Computed values

Crystal  Theory  PBEsol thermal expansion mode cancellation ratio −α_neg/α_pos at 300 K [%]
K2NiF4-type Rb₂MgF₄  PBEsol  0.0